When an O atom (of a hydroxyl; neighbours Zn at 2.00 Å (which has 4 O), In at 2.18 Å (6 O); H at 0.976 Å; 0.98 Å from the defect) at interstitial H (charge +1; as a hydroxyl; nearest metals Zn at 2.4 Å, Zn at 2.4 Å, In at 2.7 Å, In at 3.4 Å and Ga at 3.5 Å) in a-In–Ga–Zn–O with cation ratio In:Ga:Zn = 2:2:1 is calculated with LAK ΔSCF on r2SCAN geometries (remark: a learned potential made the glass; without the cell's charged background, about 0.2 eV higher per unit of positive charge), the O 1s core-level binding energy shift relative to the O average in the defect-free film is 1.36 eV.
We ran rev-vdW-DF2 on the H-transfer step from adsorbed CH<sub>2</sub>OH to the Ru(10-15) surface, CH<sub>2</sub>OH* → CHOH* + H* and found that its C-H bond length in the transition state (breaking bond) is 1.61 angstrom, its magnitude of the imaginary frequency at the transition state in the rigid-slab approximation is 719 1/cm, its total net Bader charge of the adsorbed species in the TS geometry is -0.25 e and its zero-point energy correction to the forward activation energy is -0.16 eV.
We ran PBEsol ΔSCF on r2SCAN geometries on B on Ga's site next to interstitial N in wurtzite GaN in P63mc (charge -1, atom: Ga with 5 N at 1.99 to 2.20 Å, 2.0 Å from the defect) (remark: such values missed their lab check, which had only other elements) and found that its Ga 2p BE shift vs. pristine crystal is -0.78 eV.
When CHCCH/CoSi<sub>2</sub>(111) (Si-terminated, Si precoverage 16.1 nm⁻²) (1.12 nm² cell) is calculated with rev-vdW-DF2 (remark: this method missed its lab check on clean surfaces), the ΔE<sub>form</sub> (ref. CH<sub>4</sub>(g) and H<sub>2</sub>(g)) is 4.46 eV and the ΔΔE_ads vs. clean surface (positive = weaker binding) is 0.22 eV.
We ran ωB97M-V//ωB97X-D3(BJ) on gaseous Al(SiCl3)Cl2 (name: dichloro(trichlorosilyl)aluminium) and found that its Cl 3p character of the orbital vacated on vertical ionization is 62 %, its Si 3p character of the orbital vacated on vertical ionization is 13 %, its Al 3s character of the orbital vacated on vertical ionization is 7 %, its Al 3p character of the orbital vacated on vertical ionization is 6 %, its Si 3s character of the orbital vacated on vertical ionization is 6 % and its fraction of the orbital vacated by vertical ionization not spanned by the occupied free-atom shells is 6 %.
When the reaction Zn* + TMEDA(g) → Zn(TMEDA)* (TMEDA = tetramethylethylenediamine) at a top Zn atom (originally bonded to 4 F and 1 O) on surface-fluorinated wurtzite ZnO(10-10), θ(F) = 11.9 nm⁻² (1.34 nm² cell) is calculated with r2SCAN+rVV10 (remark: not checked against measurements; a state may be metastable; the surface is metastable, as it has a lower form), the reaction energy ΔE for taking up the ligand is -2.21 eV.
We ran r²SCAN on Zr<sub>4</sub>Al<sub>3</sub> in P6/mmm, #191 (remark: not checked against measurements) and found that its λ is 0.300, its λ<sub>tr</sub> along the a axis is 0.296, its transport EPC constant λ<sub>tr</sub> (c axis) is 0.336 and its logarithmic average phonon frequency ω<sub>log</sub> is 19.9 meV.
We ran r2SCAN+rVV10 on a slab model of the orthorhombic Pca21 Hf<sub>0.5</sub>Zr<sub>0.5</sub>O<sub>2</sub> (011) surface (free-standing, 8 cation layers) (polar axis c, Hf and Zr in alternate planes, at +1.5% biaxial strain, bare, faces named by its polarization as cut) (remark: not checked against measurements; the film left that phase as it relaxed, and what it became depends on the search) and found that its mean cation–O bond length for 3-coordinate O on the positively polarized surface is 2.16 angstrom and its average Bader charge on O atoms bonded to 3 cations at the positively polarized surface is -1.32 e.
When an O atom (of a hydroxyl; neighbours Zn at 2.09 Å (which has 4 O), Zn at 2.13 Å (5 O), In at 2.19 Å (6 O); H at 0.976 Å; 0.98 Å from the defect) at interstitial H (charge -1; as a hydroxyl; nearest metals Zn at 2.3 Å, Zn at 2.5 Å, Zn at 2.6 Å, In at 2.7 Å and Zn at 3.0 Å) in amorphous oxide of In and Zn in the atomic ratio 1:3 is calculated with HSE06 ΔSCF on r2SCAN geometries (remark: a learned potential made the glass; it may ionize in a larger cell; metals trap two of the electrons, and in HSE06 such forms are almost never as stable as charge +1; without the cell's charged background, about 0.2 eV higher per unit of positive charge), the O 1s core-level binding energy shift relative to the O average in the defect-free film is 1.75 eV.
We ran transition-state theory on r2SCAN+rVV10 on the reaction O-H* + AlMe3 → O-AlMe2* + CH4 (AlMe3 = trimethylaluminium) on OH-terminated amorphous HfO<sub>2</sub> (6.7 OH nm⁻²) (1.19 nm² cell, gas at 10 Pa) (remark: this method missed its lab check on sticking probabilities; one patch of a glass that a learned potential made) and found that its log10 of the site-normalized net reaction rate in s⁻¹ at 150 °C, with competing channels neglected is 4.5, its log10 of the site-normalized net reaction rate in s⁻¹ at 250 °C, with competing channels neglected is 4.4, its log10 of the site-normalized net reaction rate in s⁻¹ at 350 °C, with competing channels neglected is 4.4 and its log10 of the site-normalized net reaction rate in s⁻¹ at 450 °C, with competing channels neglected is 4.4.
We ran r2SCAN+rVV10 on Pt(MeCp)Me3 adsorbed on bare RuAl(110) (coverage 1.00 per nm², intact) (remark: partly dissociated, with a bond stretched by over 18%; at best metastable, as a reacted form is lower in r2SCAN+rVV10) and found that its largest C-C bond length change, adsorbed minus free molecule is -0.066 angstrom.
We ran r2SCAN+rVV10 on the clean Cu(111) surface after uptake of 27.3 H atoms/nm² (0.66 nm² cell) (remark: a rebuilt layer, which a real surface needn't reach; this method missed its lab check on level shifts) and found that its electron work function is 4.76 eV and its shift in work function (ΔΦ) caused by the surface modification is -0.19 eV.
When an unsupported ultrathin film of alpha-phase Ga<sub>2</sub>O<sub>3</sub> (corundum, R-3c) consisting of 5 cation layers parallel to (11-20) (indexed on a 5.0 × 5.0 × 13.4 Å cell, bare) is calculated with one-shot HSE06 on r2SCAN+rVV10 orbitals and geometries (remark: this method missed its lab check; the k-mesh can miss a band edge), the ionisation energy from the bulk band edge (mean of both faces) is 9.16 eV.
We ran rev-vdW-DF2 on the band of the Si-N stretch of NH2 bonded to Si (mixed with the motion of the slab's own bonds; antisymmetric Si-N stretch of NH bonded to two Si; 3 modes per cell) on amorphous Si<sub>2</sub>N<sub>2</sub>O with 1.7 NH<sub>2</sub>/nm², 3.4 OH/nm² and 3.4 NH/nm² (1.2 nm² cell) (remark: such values missed their lab check in r2SCAN+rVV10; one small patch, and a learned potential made the glass) and found that its intensity-weighted centroid of the harmonic frequencies is 857 1/cm.
When the sublimation 1/2 Rh2(C5HF6N2)4(MeCN)2(s) → RhC12F12H5N5(g) (C5HF6N2 has SMILES FC(F)(F)c1cc(C(F)(F)F)[n-]n1) (molecular crystal, space group P-1, 1 formula unit per primitive cell) is calculated with r2SCAN+rVV10//rev-vdW-DF2 (remark: the same calculation in rev-vdW-DF2 missed its lab check on differences between like compounds), the magnitude of the static lattice energy (vibrations neglected) is 385.1 kJ mol⁻¹ and the sublimation enthalpy at 298 K from the static energy with a −2RT correction is 380.1 kJ mol⁻¹.
We ran r2SCAN+rVV10 on free-standing monolayer MoS2 (2H) under 2% biaxial compression and found that its calculated bandgap energy (E<sub>g</sub>) is 2.03 eV.
We ran PBEsol on the B step (close-packed, with a triangular microfacet) on the N-ended (111) surface of TiN in Fm-3m (unreconstructed, one layer high, from the vicinal (331) surface with terraces 6.0 Å wide, lowest-energy edge termination in PBEsol at midway chemical potentials, whose least coordinated atom is N with 3 neighbours, with 0.67 fewer N atoms per period than the crystal and its terraces would have, for the N atom with 4 neighbours within 2.53 Å) and found that its displacement Δz from the ideal bulk site along the outward normal of the vicinal surface is -0.08 angstrom and its average change from bulk in the lengths of bonds to neighboring atoms is -3.4 %.
We ran HISS on S-decorated O vacancy near the interface of amorphous Al<sub>2</sub>O<sub>3</sub> on amorphous In<sub>3</sub>GaZn<sub>2</sub>O<sub>8</sub> (0.4 Å into the amorphous Al2O3 from interface 1) (remark: one site in one model; shallow levels aren't counted; the passivant doesn't stay bonded at the defect; its depth differs with its charge) and found that its energetically favored charge state with the Fermi level at the top of the valence band of amorphous In<sub>3</sub>GaZn<sub>2</sub>O<sub>8</sub> is 4 e and its stable charge q with the Fermi energy at the amorphous In<sub>3</sub>GaZn<sub>2</sub>O<sub>8</sub> conduction-band edge is 0.00 e.
When RP-phase Sr<sub>3</sub>Ti<sub>2</sub>O<sub>7</sub> with 1 Ca_Sr per 2 f.u. (stress-free, space group P1) is calculated with HSE06 on r2SCAN+rVV10 geometries (remark: not checked against measurements), the calculated bandgap is 3.51 eV.
We ran r²SCAN on Ni substituting for Si at the metastable form of the coincidence interface of Si-terminated NiSi2(111) with N-terminated TiN(111) (most stable site, one antisite atom per 0.88 nm², matched at 7:12 surface cells, rotated by 10.9°, TiN strained by -2.8% and -2.8%) (remark: an idealized interface, with no sites tried inside the TiN; the clean interface may be only metastable) and found that its closest Ni-Si contact of the antisite atom is 2.28 angstrom, its minimum Ni-Ni interatomic distance measured from the antisite atom is 2.34 angstrom, its closest Ni-N contact of the antisite atom is 3.09 angstrom, its Bader charge of the Ni antisite is -0.32 e and its atomic volume of the Ni antisite from Voronoi tessellation is 12.7 Å^3.
When the gas-phase reaction WH6 + H2O → WH5(OH) + H2 is calculated with ωB97M-V//PBE0-D3(BJ) (remark: not checked against measurements; the reactants first form a complex; the barrier from the reactants' complex may be much higher), the Δ‡H (one step, 298 K, from separated reactants) is -23.7 kJ mol⁻¹, the ΔG‡ (298 K, 1 bar), one step, relative to separated reactants is 16 kJ mol⁻¹, the ΔG‡ (500 K, 1 bar), one step, relative to separated reactants is 44 kJ mol⁻¹ and the ΔG‡ (700 K, 1 bar), one step, relative to separated reactants is 70 kJ mol⁻¹.
We ran CCSD(T)//ωB97X-D3(BJ) on the gas-phase dissociative electron attachment e⁻ + As(OEt)2 → As(OEt) + OEt⁻ (remark: not checked against measurements) and found that its thermodynamic threshold (T = 0 K) is 1.41 eV.
We ran r2SCAN+rVV10 on the clean Al(110) surface after uptake of 17.8 N atoms/nm² (0.90 nm² cell) (remark: a rebuilt layer, which a real surface needn't reach) and found that its avg. Bader charge of added N (bonded to 4 Al, ≥1 of them > 0.6 Å above it) is -2.51 e and its d<sub>avg</sub>(N–Al) for introduced N bound to 4 Al (the highest of them more than 0.6 Å above that N) is 1.895 angstrom.
We ran ωB97X-D3(BJ) on gaseous MoCl3(NCMe)⁻ (quintet, anion of: (acetonitrile)trichloromolybdenum) and found that its Hirshfeld spin population on the acetonitrile ligand is 0.18.